First-principles data

crystal, symmetry, theory, mixing energy relative to VSi2 and VGe2 in the P6222 structure [meV/atom]
VSiGe, P3_212, PET-MAD-S 1.6 (machine-learned potential), 32.97